DFT results

compound & symmetry & functional & result \\
\hline
La$_{2}$CoZnN & P4/mmm & r2SCAN & ε$_{2}$ at 3 eV excluding the intraband (Drude) term 7.9; ε$_{2}$ at 5 eV excluding the intraband (Drude) term 6.1 \\
ScMg$_{2}$Pd$_{3}$ & Cmmm & r2SCAN & ε$_{2}$ at 0.5 eV excluding the intraband (Drude) term 74; ε$_{2}$ at 0.75 eV excluding the intraband (Drude) term 44; ε$_{2}$ at 1 eV excluding the intraband (Drude) term 28; ε$_{2}$ at 1.25 eV excluding the intraband (Drude) term 19; ε$_{2}$ at 1.5 eV excluding the intraband (Drude) term 13; ε$_{2}$ at 2 eV excluding the intraband (Drude) term 8.7 \\
LaAuAl$_{2}$ & Cmcm & r2SCAN & ε$_{2}$ at 0.5 eV excluding the intraband (Drude) term 20; ε$_{2}$ at 0.75 eV excluding the intraband (Drude) term 26; ε$_{2}$ at 1 eV excluding the intraband (Drude) term 29; ε$_{2}$ at 1.25 eV excluding the intraband (Drude) term 38; ε$_{2}$ at 1.5 eV excluding the intraband (Drude) term 30; ε$_{2}$ at 2 eV excluding the intraband (Drude) term 30 \\
Nb2C & Pnnm & r2SCAN & ε$_{2}$ at 0.5 eV excluding the intraband (Drude) term 46; ε$_{2}$ at 0.75 eV excluding the intraband (Drude) term 41; ε$_{2}$ at 1 eV excluding the intraband (Drude) term 35; ε$_{2}$ at 1.25 eV excluding the intraband (Drude) term 30; ε$_{2}$ at 1.5 eV excluding the intraband (Drude) term 27; ε$_{2}$ at 2 eV excluding the intraband (Drude) term 20 \\
Nb$_{2}$RuAu & I4/mmm & r2SCAN & ε$_{2}$ at 3 eV excluding the intraband (Drude) term 20; ε$_{2}$ at 5 eV excluding the intraband (Drude) term 11 \\
RbYAuTe$_{3}$ & Cmcm & r2SCAN+rVV10 & ε$_{2}$ at 0.5 eV excluding the intraband (Drude) term 15; ε$_{2}$ at 0.75 eV excluding the intraband (Drude) term 12; ε$_{2}$ at 1 eV excluding the intraband (Drude) term 4.9; ε$_{2}$ at 1.25 eV excluding the intraband (Drude) term 4.1; ε$_{2}$ at 1.5 eV excluding the intraband (Drude) term 1.8; ε$_{2}$ at 2 eV excluding the intraband (Drude) term 1.5 \\
Zr$_{4}$AlSnN$_{2}$ & P-6m2 & r2SCAN & ε$_{2}$ at 0.5 eV excluding the intraband (Drude) term 50; ε$_{2}$ at 0.75 eV excluding the intraband (Drude) term 34; ε$_{2}$ at 1 eV excluding the intraband (Drude) term 33; ε$_{2}$ at 1.25 eV excluding the intraband (Drude) term 25; ε$_{2}$ at 1.5 eV excluding the intraband (Drude) term 19; ε$_{2}$ at 2 eV excluding the intraband (Drude) term 19 \\
BaSrAg$_{3}$ & Cmcm & r2SCAN & ε$_{2}$ at 3 eV excluding the intraband (Drude) term 4.1; ε$_{2}$ at 5 eV excluding the intraband (Drude) term 3.0 \\